Crystal	Case	Method	Remark	Result
thermal ALD of Ni2Si on Ni-terminated δ-Ni2Si(100) (axes b < a < c) from NiCp(NO), then SiH4	doses: 10 Pa for 2 s then 100 Pa for 10 s, with 5 s purges	a mean-field microkinetic model on RPBE//rev-vdW-DF2 (worse than guessing on published processes)	this model missed its lab check; the precursor already loosens a ligand as it lands; the model has no sink for the precursor's carbon, so any that stays limits growth; saturation is unsure, as dense layers rebuild the surface; no growth of Ni2Si; that may be false, as this functional puts deposition too far uphill	net Ni deposition per ALD cycle at 100 °C 0.00 atoms/nm²; net Si deposition per ALD cycle at 100 °C 0.0094 atoms/nm²
thermal NiSi ALD with the precursor [Ni(acac)2] pulsed before the co-reactant SiH4 on the mixed Ni–Si termination of NiSi(111)	doses: 10 Pa for 2 s then 100 Pa for 10 s, with 5 s purges, acac: acetylacetonate	a mean-field microkinetic model on optB88-vdW//rev-vdW-DF2 (worse than guessing on published processes)	this model missed its lab check; growth from the precursor alone may be false; the model has no sink for the precursor's carbon, so any that stays limits growth; saturation is unsure, as dense layers rebuild the surface; no growth of NiSi, with solid SiO2 favoured; that may be false, as this functional puts deposition too far uphill; not yet steady	net Ni deposition per ALD cycle at 100 °C 0.00 atoms/nm²; net Si deposition per ALD cycle at 100 °C 0.0059 atoms/nm²
thermal ALD of NiSi2 on Si-terminated NiSi2(111) from Ni(dmap)2, then Si2Cl6, then H2	doses: 10 Pa for 2 s then 100 Pa for 10 s then 100 Pa for 10 s, with 5 s purges, dmap: 1-dimethylamino-2-propoxide	a mean-field microkinetic model on r²SCAN+rVV10//rev-vdW-DF2 (worse than guessing on published processes)	this model missed its lab check; growth from the precursor alone may be false; the model has no sink for the precursor's carbon, so any that stays limits growth; some by-products' volatility is assumed; saturation is unsure, as dense layers rebuild the surface; no growth of NiSi2, with solid SiO2 favoured; that may be false, as this functional puts deposition too far uphill	net Ni deposition per ALD cycle at 100 °C 0.00 atoms/nm²; net Si deposition per ALD cycle at 100 °C 0.00 atoms/nm²; net Ni deposition per ALD cycle at 200 °C 0.00 atoms/nm²; net Si deposition per ALD cycle at 200 °C 0.00 atoms/nm²